First-principles data

PBEsol+D3 run on SnSeTe (Pnma, orthorhombic) finished: near-Fermi-level density of states (DOS, window half-width ≈ 0.4 eV) = 0.281 states/eV per atom
r²SCAN run on delta′-Ti₂N (I4₁/amd, tetragonal), Al substituting for Ti, Al doping level: 12.5% finished: near-Fermi-level density of states (DOS, window half-width ≈ 0.4 eV) = 0.458 states/eV per atom